Computed values

formula	symmetry	system	functional	remark	result	lab value
Ga2AlP3	I-4m2	on the lattice of Ga2AlAs3	PBEsol	-	B$_{0}$ 48 GPa	-
HfZr$_{2}$Nb$_{2}$N$_{5}$	R3m	-	PBE	-	mean density of states in a window of roughly ±0.2 eV centred on E$_{F}$ 0.362 states/eV per atom	-
Sn3Ge2C	Imm2	-	revTPSS	-	mean density of states in a window of roughly ±0.2 eV centred on E$_{F}$ 0.112 states/eV per atom	-
PtCo	C2/m	-	PBE	-	calculated E$_{gap}$ 0.0 eV	PtCo (P4/mmm): band gap 0 eV (metallic, no gap)
Cu$_{2}$NF	P$\bar{4}$m2	+3% (001) biaxial strain	PET-OMat-S (machine-learned potential)	-	energy difference ΔE with respect to the unstrained lattice 8.245 meV atom⁻¹; half-trace of the in-plane stress tensor (compression negative) 3.609 GPa	-
K2ClBr	P4/mmm	-	PBE+D3	without LO-TO splitting	maximum zone-center phonon frequency (no LO-TO splitting) 133 cm⁻¹	-
CoNiIn	P3m1	+1% (0001) biaxial strain	LAK	-	mean density of states in a window of roughly ±0.2 eV centred on E$_{F}$ 0.502 states/eV per atom; spin polarisation of the electronic states near the Fermi level -36.36 %; highest spin moment of any atom 1.634 μB	-
LaYGeI$_{2}$	-	free-standing 2D crystal	PW91+SOC	doubtful	ionisation energy 4.8 eV	-
V3BiSb	R-3m	-0.5% biaxial strain in the (0001) plane	r2SCAN	-	V/N 18 Å^3/atom	-
ordered GeS$_{0.5}$Se$_{0.5}$	R$\bar{3}$m	-	PBE	-	density ρ 4.983 g/cm3; average nearest-neighbor distance ⟨d$_{NN}$⟩ 2.755 angstrom; lattice parameter along the a axis 3.925 angstrom; c lattice constant 19.21 angstrom; average nearest-neighbor distance at the 6-coordinate Ge site 2.775 angstrom	-
Ru2FePb	Fm-3m	-	PBEsol	without LO-TO splitting	maximum zone-center phonon frequency (no LO-TO splitting) 194 cm⁻¹	-
ordered Sn$_{0.5}$Si$_{2.5}$C	Cm	+3% (001) biaxial strain	r2SCAN	-	lattice parameter along the a axis 12.41 angstrom; b-axis lattice constant 3.662 angstrom; c lattice constant 6.107 angstrom; density ρ 3.453 g/cm3; average nearest-neighbor distance ⟨d$_{NN}$⟩ 2.067 angstrom; shortest Si nearest-neighbour distance 1.929 angstrom	-
MgZn4S5	R3m	+3% biaxial strain in the (0001) plane, other dimensions held	PET-OMAD-S+D3(BJ) (machine-learned potential)	-	energy difference ΔE with respect to the unstrained lattice 18.28 meV atom⁻¹; half-trace of the in-plane stress tensor (compression negative) 4.744 GPa	-
AgIn$_{2}$Ge$_{2}$	I4$_{1}$/amd	-	WC	-	calculated E$_{gap}$ 0.0 eV	-
RuNiBi2	P-3m1	+1.6% biaxial strain in the (0001) plane	MACE-MPA-0 (machine-learned potential)	-	V/N 20 Å^3/atom	-
TlBi2	P6/mmm	-	r2SCAN	-	V/N 32 Å^3/atom	-